amorphous InGaZnO4 (cooled at 270 K/ps), Ga atom (bonded to 4 O; 3.96 Å from the defect) at interstitial H (charge -1; as a hydroxyl; nearest metals Zn at 2.5 Å, Ga at 2.8 Å, In at 2.9 Å, Zn at 3.0 Å and Ga at 3.1 Å); LAK on r2SCAN geometries (remark: such values missed their lab check; a learned potential made the glass; metals trap two of the electrons, and in HSE06 such forms are almost never as stable as charge +1; includes a lasting rearrangement of the glass); ⁷¹Ga quadrupole coupling C_Q (eQV_zz/h) -21.8 MHz
amorphous In-Ga-O with In:Ga = 1:2, Ga atom (bonded to 5 O; 3.77 Å from the defect) at an O vacancy holding one H (charge +1; as H on metal; the missing O was bonded to 4 Ga; nearest metals Ga at 1.8 Å, Ga at 2.0 Å, Ga at 2.2 Å, Ga at 2.2 Å and Ga at 3.3 Å); DFT-r2SCAN (remark: such values missed their lab check; a learned potential made the glass); ⁷¹Ga quadrupole coupling C_Q (eQV_zz/h) -14.3 MHz; quadrupole asymmetry parameter η 0.66
amorphous 1:2:1 indium-gallium-zinc oxide, Ga atom (bonded to 4 O; 3.89 Å from the defect) at an O vacancy holding two H (charge +2; as one H on metal and a hydroxyl; the missing O was bonded to 1 Ga and 3 Zn; nearest metals Zn at 1.8 Å, Zn at 1.9 Å, Zn at 2.1 Å, Ga at 2.4 Å and In at 3.4 Å); DFT-r2SCAN (remark: such values missed their lab check; a learned potential made the glass); ⁷¹Ga quadrupole coupling C_Q (eQV_zz/h) 13.2 MHz; quadrupole asymmetry parameter η 0.57
amorphous In-Ga-Zn oxide (In:Ga:Zn = 1:3:2), Ga atom (bonded to 4 O at 1.80 to 1.89 Å) (the 2nd highest in coupling of 4 such), defect-free, quenched sample 4; DFT-r2SCAN (remark: such values missed their lab check; a learned potential made the glass); ⁷¹Ga quadrupole coupling C_Q (eQV_zz/h) -14.0 MHz; quadrupole asymmetry parameter η 0.63
amorphous In-Ga-Zn oxide (In:Ga:Zn = 1:1:2), Ga atom (bonded to 4 O; 3.43 Å from the defect) at interstitial H (charge -1; as H on metal; nearest metals Zn at 1.7 Å, Ga at 1.7 Å, Zn at 2.9 Å, Zn at 3.0 Å and In at 3.3 Å); LAK on r2SCAN geometries (remark: such values missed their lab check; a learned potential made the glass; usually not the lowest form at this charge; includes a lasting rearrangement of the glass); ⁷¹Ga quadrupole coupling C_Q (eQV_zz/h) 13.4 MHz
non-crystalline Ga2O3, Ga atom (bonded to 4 O; 3.13 Å from the defect) at an O vacancy holding one H (charge -1; as H on metal; the missing O was bonded to 3 Ga; nearest metals Ga at 1.3 Å, Ga at 1.8 Å, Ga at 2.5 Å, Ga at 3.0 Å and Ga at 3.1 Å); DFT-r2SCAN (remark: such values missed their lab check; a learned potential made the glass; metals trap two of the electrons, and in HSE06 such forms are almost never as stable as charge +1); ⁷¹Ga quadrupole coupling C_Q (eQV_zz/h) -15.4 MHz; quadrupole asymmetry parameter η 0.24
amorphous In-Ga-Zn oxide (In:Ga:Zn = 4:2:3), Ga atom (bonded to 5 O; 3.72 Å from the defect) at an O vacancy (charge 0; the missing O was bonded to 3 In; nearest metals In at 1.6 Å, In at 2.0 Å, In at 2.2 Å, Ga at 3.0 Å and Zn at 3.2 Å); DFT-r2SCAN (remark: such values missed their lab check; a learned potential made the glass); ⁷¹Ga quadrupole coupling C_Q (eQV_zz/h) 17.6 MHz; quadrupole asymmetry parameter η 0.61
amorphous 2:1:1 indium-gallium-zinc oxide, Ga atom (bonded to 4 O at 1.81 to 1.91 Å), defect-free, quenched sample 1; LAK on r2SCAN geometries (remark: such values missed their lab check; a learned potential made the glass); ⁷¹Ga quadrupole coupling C_Q (eQV_zz/h) 16.9 MHz
amorphous In-Ga-O with In:Ga = 3:1, Ga atom (bonded to 5 O; 2.66 Å from the defect) at an O vacancy holding two H (charge +2; as one H on metal and a hydroxyl; the missing O was bonded to 1 In and 2 Ga; nearest metals In at 1.8 Å, Ga at 1.8 Å, Ga at 2.7 Å, Ga at 2.9 Å and Ga at 3.5 Å); HSE06 on r2SCAN geometries (remark: such values missed their lab check; a learned potential made the glass); ⁷¹Ga quadrupole coupling C_Q (eQV_zz/h) 14.5 MHz
amorphous In-Ga-O with In:Ga = 1:1, Ga atom (bonded to 4 O at 1.83 to 1.87 Å) (the lower in coupling of 2 such), defect-free, quenched sample 3; LAK on r2SCAN geometries (remark: such values missed their lab check; a learned potential made the glass); ⁷¹Ga quadrupole coupling C_Q (eQV_zz/h) -3.5 MHz
amorphous 1:1:4 indium-gallium-zinc oxide, Ga atom (bonded to 4 O; 3.93 Å from the defect) at an O vacancy (charge 0; the missing O was bonded to 1 In, 1 Ga and 1 Zn; nearest metals In at 1.1 Å, Zn at 1.8 Å, Ga at 2.9 Å, Zn at 3.1 Å and Zn at 3.3 Å); HSE06 on r2SCAN geometries (remark: such values missed their lab check; a learned potential made the glass); ⁷¹Ga quadrupole coupling C_Q (eQV_zz/h) -15.6 MHz
amorphous 3:1:2 indium-gallium-zinc oxide, Ga atom (bonded to 5 O; to 4 O without the defect; 3.56 Å from the defect) at interstitial H (charge -1; as H on metal; nearest metals Zn at 1.8 Å, In at 1.9 Å, Zn at 2.5 Å, In at 2.7 Å and Ga at 3.3 Å); HSE06 on r2SCAN geometries (remark: such values missed their lab check; a learned potential made the glass; usually not the lowest form at this charge; includes a lasting rearrangement of the glass); ⁷¹Ga quadrupole coupling C_Q (eQV_zz/h) 15.4 MHz
amorphous 2:3:1 indium-gallium-zinc oxide, Ga atom (bonded to 5 O; 3.81 Å from the defect) at interstitial H (charge -1; as a hydroxyl; nearest metals Ga at 2.3 Å, Ga at 2.4 Å, Ga at 2.5 Å, In at 2.5 Å and In at 2.8 Å); LAK on r2SCAN geometries (remark: such values missed their lab check; a learned potential made the glass; it may ionize in a larger cell; metals trap two of the electrons, and in HSE06 such forms are almost never as stable as charge +1); ⁷¹Ga quadrupole coupling C_Q (eQV_zz/h) 15.3 MHz
amorphous In-Ga-O with In:Ga = 1:5, Ga atom (bonded to 4 O at 1.81 to 1.90 Å), defect-free, quenched sample 2; HSE06 on r2SCAN geometries (remark: such values missed their lab check; a learned potential made the glass); ⁷¹Ga quadrupole coupling C_Q (eQV_zz/h) 11.1 MHz
amorphous Ga-Zn-O with Ga:Zn = 1:2, Ga atom (neighbours O at 1.80, 1.85, 1.85 and 1.87 Å; nearest metal Ga at 2.93 Å; 3.14 Å from the defect) at interstitial H (charge +1; as a hydroxyl; nearest metals Zn at 2.3 Å, Ga at 2.4 Å, Ga at 2.8 Å, Zn at 3.0 Å and Zn at 3.1 Å); HSE06 on r2SCAN geometries (remark: such values missed their lab check; a learned potential made the glass; includes a lasting rearrangement of the glass; the sign means little, as η is near 1); ⁷¹Ga quadrupole coupling C_Q (eQV_zz/h) 9.8 MHz; quadrupole asymmetry parameter η 0.90
amorphous In-Ga-Zn oxide (In:Ga:Zn = 2:2:1), Ga atom (bonded to 5 O at 1.87 to 2.24 Å), defect-free, quenched sample 2; DFT-r2SCAN (remark: such values missed their lab check; a learned potential made the glass); ⁷¹Ga quadrupole coupling C_Q (eQV_zz/h) -22.8 MHz; quadrupole asymmetry parameter η 0.68
amorphous Ga-Zn oxide (Ga:Zn = 2:1), Ga atom (bonded to 4 O; 3.78 Å from the defect) at an O vacancy holding two H (charge 0; as two H on metals; the missing O was bonded to 3 Ga; nearest metals Ga at 1.9 Å, Ga at 2.0 Å, Ga at 2.4 Å, Ga at 3.3 Å and Ga at 3.4 Å); LAK on r2SCAN geometries (remark: such values missed their lab check; a learned potential made the glass); ⁷¹Ga quadrupole coupling C_Q (eQV_zz/h) 28.5 MHz